r2SCAN run on trigonal CsKSF6 (space group No. 149) finished: median of the energy distribution of optical transitions = 8.904 eV
r2SCAN+D3(BJ) run on monoclinic C2H3CuClN (space group No. 11), on the lattice of C2H3AuClN finished: median of the energy distribution of optical transitions = 8.442 eV
r2SCAN+D3(BJ) run on tetragonal CaSnO3 (calcium metastannate) (space group No. 127) finished: median of the energy distribution of optical transitions = 9.134 eV
r2SCAN+rVV10 run on β-stannous sulfide, -1.6% uniaxial strain along [010] finished: median of the energy distribution of optical transitions = 2.789 eV, ΔE vs. the undeformed cell = 1.164 meV/atom, applied uniaxial stress (σ > 0 for tension) = -0.946 GPa
HLE16 run on Kr (space group Fm-3m) finished: median of the energy distribution of optical transitions = 15.21 eV
r2SCANh run on orthorhombic IrAsTe (space group No. 29), -2.25% uniaxial strain along [010], other dimensions held finished: median of the energy distribution of optical transitions = 4.503 eV
HSE06+BSE run on Ba2AsTaO6 (space group Fm-3m) finished: median of the energy distribution of optical transitions = 5.722 eV
PBEsol run on Tl3SeO3F3 (space group R3), on the lattice of Tl3TeO3F3 finished: median of the energy distribution of optical transitions = 6.268 eV
AM05 run on orthorhombic Zr2N2Te (space group No. 71), +3% biaxial strain in the (001) plane finished: median of the energy distribution of optical transitions = 3.500 eV
r2SCAN run on tetragonal Cs5AuO2Te (space group No. 123), +1.5% uniaxial strain along [001] finished: median of the energy distribution of optical transitions = 6.066 eV, ΔE vs. the undeformed cell = 0.846 meV/atom, applied uniaxial stress (σ > 0 for tension) = 0.469 GPa
mTASK run on rhombohedral In2PbZrO6 (space group No. 146) finished: median of the energy distribution of optical transitions = 8.658 eV
r2SCAN+D3(BJ) run on cubic SiH4 (silicon tetrahydride) (space group No. 217) finished: median of the energy distribution of optical transitions = 8.832 eV
rev-vdW-DF2 run on octahydridosilsesquioxane (Si2O3H2) finished: median of the energy distribution of optical transitions = 11.17 eV
v2-sregTM run on 4H-zinc monosulfide (space group No. 186), +1% biaxial strain in the (11-20) plane finished: median of the energy distribution of optical transitions = 6.303 eV
B3PW91 run on orthorhombic Ag2HgSnS2Se2 (space group No. 38) (remark: doubtful) finished: median of the energy distribution of optical transitions = 5.120 eV
PBEsol run on hexagonal SbF3 (Swarts reagent) (space group No. 194) finished: median of the energy distribution of optical transitions = 6.415 eV